compound & space group & functional & result \\
\hline
Ti6CuZn5 & Cmmm & DFT (r2SCAN) & partial DOS of Ti 3d states at EF per eV and Ti atom 0.49; partial DOS of Cu 3d states at EF per eV and Cu atom 0.066; partial DOS of Zn 3d states at EF per eV and Zn atom 0.006 \\
CrRh2 & P63/mmc & DFT (r2SCAN) & unscreened plasma energy of the conduction electrons 6.01 eV; lowest plasmon excitation energy 9.27 eV; −ε1/ε2 at 633 nm 0.31; solar absorptivity of the opaque material 28 %; T_vis of a 10 nm film 11 %; mean imaginary dielectric constant ε₂ due to interband transitions at wavelengths of 800 to 2500 nm 62 \\